compound & case & functional & remark & result \\
\hline
a-SiO2 (4.1 OH/nm²) & reaction Mo(MeCp)(CO)2(NO) → Mo(MeCp)(CO)(NO)* + CO (Mo(MeCp)(CO)2(NO) = dicarbonyl(methylcyclopentadienyl)(nitrosyl)molybdenum) at a full inhibitor layer of acetic acid (bound by AcOH + OH* → C2H3O2* + H2O; 3.4 per nm²), in-plane cell area 1.45 nm² & optB88-vdW//r2SCAN+rVV10 & not checked against measurements; an unconfirmed saddle; one patch of a glass that a learned potential made; the slab has a lower form & transition-state energy (relative to the separated reactants) 1.00 eV; activation barrier (from the adsorbed state) 1.96 eV; shift of the transition-state energy by the inhibitor (inhibited less uninhibited surface, each at its best site) 0.32 eV \\
clean TiN(100) & reaction [C6H6N]* + TiBr4 → Br* + [C6H6N]TiBr3 at a full inhibitor layer of aniline (bound by aniline → C6H6N* + ½ H2; 4.5 per nm²), in-plane cell area 1.78 nm² & rev-vdW-DF2//r2SCAN+rVV10 & not checked against measurements & transition-state energy (relative to the separated reactants) 1.84 eV; activation barrier (from the adsorbed state) 2.24 eV \\